[CHGNet 0.3.0 (machine-learned potential)] MoO3Y in Pnma, #62, +1.2% uniaxial strain parallel to [001] (remark: not the ground state): mean atomic volume = 13.0 Å^3/atom